Computed values

formula; symmetry; case; theory; result
Zr3Mo3C4Si2; #164; -; DFT-PBE; volume per atom 13 Å³/atom
Na3V6N11; #100; -; r²SCAN+D3(BJ); electron effective mass m* 1.59 m₀
CdSnO2; P4/nmm; at 1 GPa; r²SCAN+D3(BJ); hole effective mass (harmonic mean over directions) 0.615 m₀
GaSbSe3; -; 2D sheet; DFT-PBE; calculated VBM–CBM gap 0.5 eV